Calculated properties

With PET-OMat-S+D3(BJ) (machine-learned potential), we obtain for Na$_{4}$BaSb$_{2}$ [#166] (remark: without LO-TO splitting) a maximum zone-center phonon frequency (no LO-TO splitting) of 204 cm⁻¹. With LDA, we obtain for tantalum ditelluride (TaTe$_{2}$) [#160] (remark: without LO-TO splitting) a maximum zone-center phonon frequency (no LO-TO splitting) of 201 cm⁻¹. Calculations on pyrite-type SnN$_{2}$ with PET-OMAD-S (machine-learned potential) (remark: without LO-TO splitting) yield a maximum zone-center phonon frequency (no LO-TO splitting) of 871 cm⁻¹. With r²SCAN+D3(BJ), we obtain for GaAlO3 [R3m] (remark: without LO-TO splitting) a maximum zone-center phonon frequency (no LO-TO splitting) of 742 cm⁻¹. Calculations on Sr$_{2}$PtH$_{4}$ [#139] (+2% biaxial strain in the (001) plane, other dimensions held) with r2SCAN (remark: without LO-TO splitting) yield a maximum zone-center phonon frequency (no LO-TO splitting) of 2059 cm⁻¹. With PBEsol, we obtain for ZnAlSiN$_{3}$ [#4] (remark: without LO-TO splitting) a maximum zone-center phonon frequency (no LO-TO splitting) of 889 cm⁻¹. Calculations on TaW$_{2}$S$_{4}$ [#12] (on the lattice of VW2S4) with r2SCAN (remark: without LO-TO splitting) yield a maximum zone-center phonon frequency (no LO-TO splitting) of 401 cm⁻¹. With PET-OMat-S (machine-learned potential), we obtain for LuScB$_{2}$O$_{6}$ [#148] (-1% uniaxial strain along [0001]) (remark: without LO-TO splitting) a maximum zone-center phonon frequency (no LO-TO splitting) of 1200 cm⁻¹.